DFT results

Crystal  Symmetry  Case  Method  Remark  Result  measured
TiLa2MgO6  C2/m, #12  +1.2% [001] uniaxial strain  PBEsol  -  ε_s 38  unstrained La(Mg0.5Ti0.5)O3 (alloy, cubic): static permittivity 26.5
In4AgNi  P4/mmm, #123  -  OFR2  -  mean atomic volume 21 Å³ per atom  -
L10 IrMn  P4/mmm  +1.8% shear strain between [110] and [001]  r2SCAN  -  average nearest-neighbor distance 2.626 angstrom; smallest first-neighbour distance of manganese 2.626 angstrom; distance from Mn to its farthest first-shell neighbor 2.762 angstrom  -
GaV4Ge  P4/mmm, #123  -  HSE06  -  E_f -0.4 eV per atom  -
RbCs3H4Po4  Imm2, #44  -  PBEsol  -  mixing enthalpy with respect to Amm2 RbHPo and Amm2 CsHPo 2.056 meV atom⁻¹  -
GaIn2AlS2Se4  P1, #1  -  PBEsol  -  m_e* 0.16 m_e  -
CuNiTi  I4mm, #107  -  PBEsol  -  frequency of the lowest Γ-point optical mode (negative values denote imaginary frequencies) 196.3 cm^-1  -
Ga2AlInAs4  I-4, #82  -  HSE06  -  maximum zone-centre phonon frequency ω_max of the modelled cell 346.5 cm^-1; mixing enthalpy with respect to I-42m InGa3As4 and I-42m InAl3As4 1.526 meV atom⁻¹  -
BiK2CsF6  R3, #146  at 6 GPa  HSE06  -  calculated direct band gap 6.293 eV  -
Co3ScB2  P6/mmm, #191  -  TM  -  density of states within about 0.2 eV of the Fermi energy 0.531 states/eV per atom  -
CuZnBa  P-6m2, #187  -  BLYP  -  mean atomic volume 27 Å³ per atom  -
Mg3NiO4  Pm-3m  -  rigid-ion Morse (force field)  -  mean atomic volume 9 Å³ per atom  -
Sr2ZrAlO6  Fm-3m  -  PBEsol  without LO-TO splitting  maximum zone-center phonon frequency (no LO-TO splitting) 789 cm^-1  -
BaAlSn  P-6m2  -  HSE06  -  frequency of the lowest Γ-point optical mode (negative values denote imaginary frequencies) -31.24 cm^-1  -
V2Ru  P-3m1  -  PBEsol+SOC  -  density of states within about 0.2 eV of the Fermi energy 0.592 states/eV per atom  -
ScInAlN3  P3m1  -  LAK  -  calculated energy band gap 2.3 eV  -
In3AlP4  P-43m, #215  -1% [111] uniaxial strain  r2SCAN  -  strain energy E_s 0.932 meV atom⁻¹; σ_uniaxial (tensile > 0) -1.222 GPa  -
HfCdAg2Se2Te2  Fmm2, #42  -  r2SCAN+D3(BJ)  -  E_f -0.5 eV per atom  -
GaCdSbSe  R3m, #160  -  LDA  doubtful: it includes the strain energy of another functional's geometry  E_f -0.3 eV per atom  -
ZnHgCd2S4  Pmm2, #25  -  OFR2  doubtful  reciprocal of the direction-averaged inverse hole effective mass 0.291 m_e  -
CdZnPt2Sr  I-4m2, #119  -  PBEsol  -  electrical resistivity at 300 K 14 uOhm cm  -
fcc platinum  -  ε_biax = +2.25% in the (111) plane, all other strains zero  PBEsol  -  300 K lattice-scattering resistivity in the basal plane 10.26 uOhm cm; 300 K lattice-scattering resistivity along c 9.312 uOhm cm; electron-phonon coupling parameter 0.614; electronic mean free path at T = 300 K 4.926 nm  unstrained Pt (Fm-3m): resistivity 9.8 μΩ cm (annealed), resistivity 10.6 μΩ cm (wire), electron–phonon coupling constant 0.6 (empirical, from tunnelling, Tc and specific heat)
Mg2LaTaO6  R-3  -  r2SCAN  doubtful  reciprocal of the direction-averaged inverse hole effective mass 2.713 m_e  -
scandium monotelluride  P-6m2, #187  -  PBEsol  -  300 K lattice-scattering resistivity in the basal plane 37.14 uOhm cm; 300 K lattice-scattering resistivity along c 46.38 uOhm cm; electron-phonon coupling parameter 0.398; electronic mean free path at T = 300 K 3.288 nm  -